Simulation summary

face-centered cubic Pb (111) on top of tetragonal Pr2O2Te (101) was studied in r2SCAN+rVV10 with HSE06 band edges (remark: this method failed a lab check: a barrier's change between two metals on one substrate; 4f levels left out), where its n-type barrier height equals 1.33 eV and its p-type barrier height equals 0.92 eV.
Within r2SCAN+rVV10 with HSE06 band edges, L12 ScRh3 (110) on top of orthorhombic ScAlN2 (110) [wurtzite (10-10)] (remark: this method failed a lab check: a barrier's change between two metals on one substrate) is found to have an n-type barrier height of 2.21 eV and a p-type barrier height of 2.00 eV.
Within r2SCAN with hybrid band edges, Pr0.6Ge0.4O1.7/GaN (remark: a learned potential made the glass; this method failed a lab check: barrier for electrons; 4f levels left out) is found to have a conduction-band edge of Pr0.6Ge0.4O1.7 above that of GaN of 1.646 eV.
Within r2SCAN+rVV10 with HSE06 band edges, a Co (0001)/Sc2Si2O7 (110) (thortveitite type) stack is found to have an n-type barrier height of 1.96 eV.
Within r2SCAN+rVV10 with HSE06 band edges, monoclinic NbSe3 (10-1) on top of orthorhombic CuSbS2 (001) (remark: this method failed a lab check: a barrier's change between two metals on one substrate) is found to have an n-type barrier height of 0.78 eV and a p-type barrier height of 0.86 eV.
Within r2SCAN with HSE06 band edges, Ni2Si on Si (111), with Ga segregated at the interface (remark: this method failed its lab check) is found to have an n-type barrier height of 0.42 eV and a p-type barrier height of 0.70 eV.
Pm-3m ScPt3(100) on Pmn21 Cu2CdSiS4(010) was studied in r2SCAN+rVV10 with HSE06 band edges (remark: this method failed a lab check: a barrier's change between two metals on one substrate), where its n-type barrier height equals 0.53 eV and its p-type barrier height equals 1.82 eV.
Within r2SCAN with HSE06 band edges, VPd3 on InGaAs2 (001) (remark: this method failed its lab check) is found to have an n-type barrier height of 0.03 eV and a p-type barrier height of 0.49 eV.
Within r2SCAN with hybrid band edges, Al0.9Hf0.1O1.13N0.28/GaN (remark: a learned potential made the glass; this method failed a lab check: barrier for electrons) is found to have a conduction-band edge of Al0.9Hf0.1O1.13N0.28 above that of GaN of 1.953 eV.
Within r2SCAN+rVV10 with HSE06 band edges, monoclinic CoGe (001) on top of double perovskite Ca3WO6 (001) (remark: this method failed a lab check: a barrier's change between two metals on one substrate) is found to have an n-type barrier height of 1.19 eV and a p-type barrier height of 3.43 eV.
Fm-3m Ir(111) on R-3m Sr3V2O8(0001) was studied in r2SCAN+rVV10 with HSE06 band edges (remark: this method failed a lab check: a barrier's change between two metals on one substrate), where its n-type barrier height equals 1.66 eV and its p-type barrier height equals 3.58 eV.
Within r2SCAN+rVV10 with HSE06 band edges, a Nb (110)/LaOBr (001) (matlockite type) stack is found to have an n-type barrier height of 1.15 eV.
Within r2SCAN with HSE06 band edges, ScZn on c-BN (001) (remark: this method failed its lab check) is found to have an n-type barrier height of 3.02 eV and a p-type barrier height of 2.76 eV.
Within r2SCAN with HSE06 band edges, PdCu3 on β-Ga2O3 (100) (remark: this method failed its lab check) is found to have an n-type barrier height of 1.13 eV and a p-type barrier height of 3.06 eV.
Within r2SCAN+rVV10 with HSE06 band edges, hexagonal NiAs (10-10) on top of rhombohedral Sr2NBr (10-14) (remark: this method failed a lab check: a barrier's change between two metals on one substrate) is found to have an n-type barrier height of 1.89 eV and a p-type barrier height of 0.99 eV.
Within r2SCAN with HSE06 band edges, TaAl3 on AlGaSb2(001) (remark: this method failed its lab check) is found to have an n-type barrier height of 0.43 eV and a p-type barrier height of 0.42 eV.
Within r2SCAN with HSE06 band edges, Ni4B3 on GaAs (110) (remark: this method failed its lab check) is found to have an n-type barrier height of 0.53 eV and a p-type barrier height of 0.69 eV.
Within r2SCAN+rVV10 with HSE06 band edges, a Rh (110) contact to phosphorene monolayer (remark: the sheet didn't stay whole; this method failed a lab check: a barrier's change between two contacts, against spectra) is found to have an n-type barrier height of 0.645 eV and a p-type barrier height of 0.872 eV.
Within r2SCAN with HSE06 band edges, GdB6 on InAs (110) (remark: this method failed its lab check; 4f levels left out) is found to have an n-type barrier height of -0.54 eV and a p-type barrier height of 0.79 eV.
Within r2SCAN+rVV10 with HSE06 band edges, cubic V3Si (110) on top of cubic ZnSe (110) (remark: this method failed a lab check: a barrier's change between two metals on one substrate) is found to have an n-type barrier height of 0.48 eV and a p-type barrier height of 1.86 eV.
Within r2SCAN+rVV10 with HSE06 band edges, P-6m2 WC(10-10) on I-42d AgGaSe2(110) (remark: this method failed a lab check: a barrier's change between two metals on one substrate) is found to have an n-type barrier height of 0.03 eV and a p-type barrier height of 1.36 eV.
VPt2 on 3C-SiC (110) was studied in r2SCAN with HSE06 band edges (remark: this method failed its lab check), where its n-type barrier height equals 0.66 eV and its p-type barrier height equals 1.56 eV.
Within r2SCAN with hybrid band edges, Ga0.6Zr0.4O1.24N0.31/Si (remark: a learned potential made the glass; this method failed its lab check) is found to have a conduction-band edge of Ga0.6Zr0.4O1.24N0.31 above that of Si of 0.492 eV and a valence-band edge of Si above that of Ga0.6Zr0.4O1.24N0.31 of 2.775 eV.
trigonal TiTe2 (0001) on top of cubic AlP (110) was studied in r2SCAN+rVV10 with HSE06 band edges (remark: this method failed a lab check: a barrier's change between two metals on one substrate), where its n-type barrier height equals 1.06 eV and its p-type barrier height equals 1.20 eV.